| compound | symmetry | case | theory | result |
|---|---|---|---|---|
| Fe5Pt2 | C2/m | double counting: fixed, bands: r2scan, kelvin: 600 | r2SCAN+DMFT at 600 K with a fixed double counting, paramagnetic | DMFT-calculated electronic gap of the paramagnet 0.0 eV; maximum persistent local magnetic moment along one axis in the paramagnetic state (DMFT) 2.38 Bohr magnetons; largest instantaneous local magnetic moment along one axis from DMFT 2.67 Bohr magnetons |
| Sr3Ti2VN6 | P4/nmm | u: 5.8, j: 0.29, double counting: fixed, bands: pbesol, kelvin: 600 | PBEsol+DMFT at 600 K with U = 5.8 eV, J = 0.29 eV and a fixed double counting, paramagnetic | DMFT-calculated electronic gap of the paramagnet 0.0 eV; ratio of the DMFT effective mass to the band mass 2.65; γ$_{DMFT}$ per f.u. 20.5 mJ/(mol K²); maximum persistent local magnetic moment along one axis in the paramagnetic state (DMFT) 0.69 Bohr magnetons; largest instantaneous local magnetic moment along one axis from DMFT 1.61 Bohr magnetons |